First-principles data

(La, Ta) co-doped monoclinic HfO$_2$ (P21/c) with 12.5% La and 12.5% Ta on the cation sites, stress-free, Hf$_{24}$La$_4$Ta$_4$O$_{64}$ SQS supercell, one configuration by GGA-PBEsol (remark: not checked against measurements; the polar phase is strongly distorted) -> energy relative to the polar orthorhombic Pca2_1 phase -17.2 meV per formula unit
OH on P's site in free-standing monolayer phosphorene by HSE (remark: not checked against measurements) -> formation energy when neutral (from O2 gas, H2 gas and black P) -1.41 eV, formation energy when neutral (with P from the monolayer itself and the rest from the elements) -1.40 eV
(2×2)-O_fcc/Ir(111) at θ_O = 0.25, surface Ir atom (bonded to 9 Ir, and to Cl of the adsorbate; 1.2 Å below the adsorbate-free surface's top heavy atom; one of 2 alike) beside reacted PCl3 (split into Cl2P (on Ir and O) and Cl (on Ir)), θ = 0.98 nm⁻² by PBEsol ΔSCF on r2SCAN+rVV10 geometries (remark: its lab check passed, but had no case like this; other products may be lower) -> iridium 4f7/2 electron binding energy below the Fermi level after calibration against a single experimental peak 60.46 eV, Ir 4f7/2 chemical shift referenced to the substrate's own Ir 4f7/2 line -0.35 eV
Be–Cd pair (neutral atoms, isolated), pair energy minus the sum of the isolated-atom energies, lowest state found by scalar-relativistic r2SCAN (remark: not checked against measurements) -> interaction potential at an internuclear distance of 0.125 Å 8806.7 eV, interaction potential at an internuclear distance of 0.15 Å 6400.4 eV, interaction potential at an internuclear distance of 0.2 Å 3796.3 eV, interaction potential at an internuclear distance of 0.25 Å 2432.1 eV, interaction potential at an internuclear distance of 0.3 Å 1608.8 eV, interaction potential at an internuclear distance of 0.35 Å 1098.6 eV